Simulation summary

According to r2SCAN, of the electrons alone, LiBr·H2O (space group Pmma) has a birefringence of 0.079 and a refractive index of 1.679.
At the r2SCAN+rVV10 level, BiPbCsS₃ (space group P3m1) shows a lowest optical vibration at Γ of 30 cm⁻¹, a highest vibration at Γ, with the longitudinal shift of 258 cm⁻¹ and a mean frequency of the polar vibrations of 46 cm⁻¹.
According to hybrid DFT (HSE06), TaBiOF₆ (space group Pnma) has a theoretical least direct gap of 6.17 eV and a theoretical band gap with spin-orbit coupling of 5.40 eV.
At the hybrid DFT (HSE06) level, lithium borofluoride (space group I4₁/amd) shows a theoretical least direct gap of 11.74 eV.
According to time-dependent LDA, Be₄VC₃ (space group R3̄m) has a main peak of electron energy loss by TDDFT of 23.9 eV.
According to DFT (r2SCAN), C14 Laves phase Tc₂Th has a magnetic moment of 0.0 μB/atom.
At the hybrid DFT (HSE06) level, NaHgAs (space group P4/nmm) shows a theoretical band gap of 0.0 eV.
At the an optimally tuned hybrid (PBE-based) level, phosphoryl nitride (space group P2₁2₁2₁) shows a theoretical excess of the least direct gap over the band gap, by the optimally tuned hybrid of 0.00 eV, a tuned share of exact exchange at short range of 33.3 % and a spread of the Wannier function that it's tuned on of 1.47 Å².
At the DFT (r2SCAN) level, CaB₂C₆ (space group P6/mmm) shows a least plasma energy over polarisations of 0.71 eV, a share of sunlight that a flat surface absorbs of 58 %, a plasmonic quality −ε1/ε2 at 532 nm of 0.84, a reflectance at 532 nm of 51 % and a transmittance of daylight through a film 10 nm thick of 48 %.
According to DFT (r2SCAN), Cs2NaSbF6 (space group Fm-3m) (remark: without LO-TO splitting) has a highest zone-center phonon of 443 cm-1.
According to DD-RSH-CAM with spin-orbit coupling, InSiHS (space group P21/m) has a theoretical band gap of 1.9 eV.
At the DFT (r2SCAN) level, Ta₃MgH₈ (space group Pm3̄m) shows a highest vibration at Γ, without the longitudinal shift of 1378 cm⁻¹, a lowest optical vibration of 58 cm⁻¹ and a frequency of H in step with its own copies of 1217 cm⁻¹.
According to DFT (r2SCAN), lanthanum pentaphosphide (space group P2₁/m) has a volume of 22 Å³/atom.
At the r2SCAN+rVV10 level, BiThAs (space group I4/mmm) shows a density of 10.22 g/cm³, an energy above competing phases of 52 meV/atom, a cohesive energy of 5.02 eV/atom and a states at Fermi level of 0.19 per eV per atom.
At the hybrid DFT (HSE06) level, MgCu₂SiSe₄ (space group I4̄) shows a theoretical band gap of 2.2 eV.
According to phonons alone in r2SCAN, at 300 K, CsIr2P2 (space group I4/mmm) has a mean free path of electrons at 300 K of 13.8 nm.
According to DFT (r2SCAN), NiCaRb₂H₆ (space group Fm3̄m) has a volume of 14 Å³/atom.
According to r2SCAN+rVV10, Sr2HgPb (space group I4/mmm) has a theoretical band gap of 0.0 eV.
At the DFT (r2SCAN) level, Tl₂SrP₂ (space group R3̄m) shows a formation energy of -0.5 eV/atom.
At the hybrid DFT (HSE06) level, AgCa₂Cl₅ (space group Cm) shows a theoretical band gap of 5.1 eV.
At the rev-vdW-DF2 level, HgPb₂Br₆ (space group P1̄) shows a volume of 33 Å³/atom.
At the hybrid DFT (HSE06) level, Sn₂GeSe₃ (space group P3m1) shows a theoretical band gap of 0.3 eV.
At the anisotropic Eliashberg theory in PBEsol level, CaLaIn2 (space group I4/mmm) shows a superconducting temperature by anisotropic Eliashberg theory of 0.0 K.
At the r2SCAN+rVV10 level, KAsS₂ (space group C2/c) shows a theoretical band gap of 1.9 eV.